Calculated properties

* YBC (P6̄m2, no. 187): vdW-DF-cx (remark: doubtful: it includes the strain energy of another functional's geometry) mixing enthalpy with respect to P6/mmm YB₂ and P6/mmm YC₂ -145.4 meV/atom